Computed values

a-Al<sub>2</sub>O<sub>3</sub> with a surface OH coverage of 7.2 per nm², tricarbonyl(cycloheptatriene)molybdenum adsorbed on a full inhibitor layer of bis(dimethylamino)dimethylsilane (bound by SiMe2(NMe2)2 + H* → SiC4H12N* + C2H7N; 1.8 per nm²), less one molecule per cell,, 1.11 nm² supercell
functional: transition-state theory on optB88-vdW//r2SCAN+rVV10
remark: not checked against measurements; one patch of a glass that a learned potential made; the slab has a lower form; with estimated vibrations
Arrhenius parameter E<sub>a</sub> of molecular desorption at 250 °C: 1.23 eV
log10 of the molecular desorption rate constant in s⁻¹ at 150 °C: 4.5
log10 of the molecular desorption rate constant in s⁻¹ at 250 °C: 7.3
log10 of the molecular desorption rate constant in s⁻¹ at 350 °C: 9.2

Ge in Fd-3m, No. 227, Al_Ge at the (111) CTB, charge q = -1, vs. the same site in the bulk crystal
functional: HSE06 on r2SCAN geometries (VASP)
remark: not checked against measurements
E<sub>site</sub> at d = 1.2 Å from the fault center (hexagonal layer): 0.005 eV
E<sub>seg</sub> (cubic stacking, 2.1 Å from the fault midplane): 0.006 eV
E<sub>seg</sub> (cubic stacking, 4.5 Å from the fault midplane): -0.002 eV

the gas-phase dissociative electron attachment e⁻ + SiHFClBr → SiFClBr⁻ + H
functional: CCSD(T)//ωB97X-D3(BJ)
remark: not checked against measurements
0 K thermochemical limit for the reaction: 1.10 eV

In3AlAs4 in P-43m, interstitial Si, an ordered alloy
functional: r2SCAN+rVV10 with HSE06 band edges
remark: a lower state may be missing; spin-orbit coupling matters here, and is left out
(2+/0) defect level above the top of the valence band: 0.96 eV
(2+/0) defect level below the bottom of the conduction band: 0.08 eV

reaction SiHCl* → SiCl* + H* on Si-terminated ZrSi2(021) (axes c < a < b)
functional: rev-vdW-DF2
remark: not checked against measurements
surface reaction energy ΔE, each adsorbate in its own cell: -0.63 eV

4H-SiC(0001) with each outermost Si capped by one OH, F atom (bonded to Hf) of intact adsorbed HfF4, surface concentration Γ = 1.02 nm⁻²
functional: r2SCAN ΔSCF on r2SCAN+rVV10 geometries
remark: its lab check passed, but had no case like this; an idealized termination
F 1s XPS peak position on a binding-energy scale zeroed at the adsorbate-free surface's vacuum level and calibrated with one measured line: 688.71 eV

H_i in a-InGaZnO<sub>4</sub>, mean over O sites coordinated by 3 In and 1 Zn
functional: DFT-r2SCAN
remark: a learned potential made the glass; not checked against measurements
ΔE<sub>site</sub> relative to the average oxygen site (charge +1): 0.16 eV

Rh(CH2CHCH2)3 adsorbed on Rh(111) precovered with 3.2 CH2CHCH2 per nm², 1.57 nm² cell
functional: optB88-vdW//rev-vdW-DF2
remark: the same calculation in rev-vdW-DF2 missed its lab check on clean surfaces; it may split as it lands; it binds differently on the clean surface
adsorption energy penalty vs. the clean surface (positive = weaker binding): 0.72 eV

H⁺ elimination from GeH<sub>2</sub>F<sub>2</sub>⁺ in vacuum to yield GeHF<sub>2</sub>
functional: ωB97M-V//ωB97X-D3(BJ)
remark: not checked against measurements
dissociation energy at 0 K: 4.79 eV

the gas-phase reaction Rh(allyl)(chd) + H2 → RhH(chd) + propene, chd: 1,3-cyclohexadiene
functional: transition-state theory on ωB97M-V//PBE0-D3(BJ)
remark: not checked against measurements; a lower saddle may have been missed; oxidative addition wasn't searched
log10 of the pseudo-first-order rate constant in s⁻¹ at 100 Pa of co-reactant and 200 °C: -15.7
log10 of the pseudo-first-order rate constant in s⁻¹ at 100 Pa of co-reactant and 300 °C: -12.3
log10 of the pseudo-first-order rate constant in s⁻¹ at 100 Pa of co-reactant and 400 °C: -9.8

pyrite-type SiP<sub>2</sub>
functional: r2SCAN+rVV10//rev-vdW-DF2
remark: not checked against measurements
heat of formation (from solid Si and black phosphorus): -0.17 eV/atom

gas-phase ion-pair formation e⁻ + TeH(OSiMe3) → TeH⁻ + OSiMe3⁺ (rearranged) + e⁻
functional: B2GP-PLYP-D3(BJ)//ωB97X-D3(BJ)
remark: not checked against measurements
0 K thermochemical limit for the reaction: 6.66 eV

NiAl in Pm-3m, No. 221, fluorine interstitial defect, lowest-energy site, F coordinated by 2 Al and 2 Ni, relative to gas-phase F<sub>2</sub>
functional: r2SCAN+rVV10 on rescaled r2SCAN geometries
remark: not checked against measurements
energy of solution ΔE<sub>sol</sub> (ZPE not included): 0.07 eV
E<sub>sol</sub> incl. r2SCAN ZPE: 0.10 eV

Ir in Fm-3m, Ar on Ir's site
functional: PBEsol + defect scattering theory
residual resistivity increase per at.% of defects, dilute limit: 5.26 μΩ cm per at.%

amorphous SiO<sub>2</sub> surface at a coverage of 4.1 OH per nm², Cl atom (bonded to Ta; Cl-Ta 2.33 Å; one of 4 alike) of intact adsorbed TaCl5, surface concentration Γ = 0.69 nm⁻²
functional: HSE06 ΔSCF on r2SCAN+rVV10 geometries
remark: not checked against measurements; one small patch, and a learned potential made the glass; the surface is metastable, as it has a lower form
ΔE<sub>b</sub>(Cl 2p3/2) relative to the Ta-bound Cl site in an isolated TaCl<sub>5</sub> molecule (2.27 Å from its non-H neighbor): -1.73 eV

fluorinated monoclinic ZrO2(-111), with 18.0 F per nm², etch step *ZrF5 + HF(g) → *ZrF5-F + H (on 1 O) (HF splitting its H-F bond), 1.33 nm² cell
functional: HSE06-D3(BJ)//r2SCAN+rVV10
remark: not checked against measurements; the surface is metastable, as it has a lower form
adsorption energy E<sub>ads</sub> before reaction (negative = exothermic): -0.67 eV